Computed values

Q: What does PBEsol+DMFT give for Ta₇Cr (Cmmm, orthorhombic)?
A: The maximum dynamically screened moment of a d shell in the paramagnetic state is 0.428 μB, the largest instantaneous d-electron local moment is 1.972 μB and the mass enhancement m*/m is 1.077.

Task: estimate the PBEsol+DMFT result for defect chalcopyrite MnGa₂S₄ (+1.5% biaxial strain in the (001) plane).
Answer: maximum dynamically screened moment of a d shell in the paramagnetic state 4.792 μB and largest instantaneous d-electron local moment 4.814 μB